{"formula": "VLi3O4", "sg": "#31", "xc": "DFT-PBEsol", "crystal density [g cm⁻³]": 2.69, "signed distance to the hull of all other phases (positive above) [meV atom⁻¹]": -140}
{"formula": "Ti3Pr2O8Cl2", "sg": "#60", "xc": "DFT-r2SCAN", "crystal density [g cm⁻³]": 4.74, "signed distance to the hull of all other phases (positive above) [meV atom⁻¹]": -10}
{"formula": "B27 FeB", "xc": "DFT-r2SCAN", "crystal density [g cm⁻³]": 6.81, "signed distance to the hull of all other phases (positive above) [meV atom⁻¹]": 20, "D(EF) [per eV per atom]": 0.42, "lab value": "density 6.75 g/cm³"}
{"formula": "BiSr2BaI2Br", "sg": "#123", "xc": "DFT-r2SCAN", "crystal density [g cm⁻³]": 4.54, "signed distance to the hull of all other phases (positive above) [meV atom⁻¹]": 69, "cohesive energy [eV atom⁻¹]": 3.47}
{"formula": "Mg3Bi5Ba8O24", "sg": "#221", "xc": "DFT-r2SCAN", "crystal density [g cm⁻³]": 7.31, "signed distance to the hull of all other phases (positive above) [meV atom⁻¹]": 17, "cohesive energy [eV atom⁻¹]": 4.71, "D(EF) [per eV per atom]": 0.33}
{"formula": "In3SbSe3", "sg": "#6", "xc": "r2SCAN+rVV10", "crystal density [g cm⁻³]": 5.30, "signed distance to the hull of all other phases (positive above) [meV atom⁻¹]": 16, "cohesive energy [eV atom⁻¹]": 3.24}
{"formula": "Al13YN14", "sg": "#21", "xc": "DFT-r2SCAN", "crystal density [g cm⁻³]": 3.46, "cohesive energy [eV atom⁻¹]": 5.76}
{"formula": "Ta2CoZn2O8", "sg": "#15", "xc": "r2SCAN+U", "crystal density [g cm⁻³]": 7.73, "signed distance to the hull of all other phases (positive above) [meV atom⁻¹]": 12}
{"formula": "ZrTe2O8", "sg": "C2/c", "xc": "DFT-r2SCAN", "crystal density [g cm⁻³]": 5.45, "signed distance to the hull of all other phases (positive above) [meV atom⁻¹]": 27, "cohesive energy [eV atom⁻¹]": 4.69}
{"formula": "Ni6B5", "sg": "#63", "xc": "DFT-r2SCAN", "crystal density [g cm⁻³]": 7.51, "signed distance to the hull of all other phases (positive above) [meV atom⁻¹]": 36, "cohesive energy [eV atom⁻¹]": 5.59, "D(EF) [per eV per atom]": 0.34}
{"formula": "Be3CdSe4", "sg": "#121", "xc": "r2SCAN+rVV10", "crystal density [g cm⁻³]": 4.85, "signed distance to the hull of all other phases (positive above) [meV atom⁻¹]": 52, "cohesive energy [eV atom⁻¹]": 3.81}
{"formula": "Sc7Y3O14", "sg": "#8", "xc": "DFT-r2SCAN", "crystal density [g cm⁻³]": 4.80, "signed distance to the hull of all other phases (positive above) [meV atom⁻¹]": 30, "cohesive energy [eV atom⁻¹]": 7.07, "D(EF) [per eV per atom]": 0.11}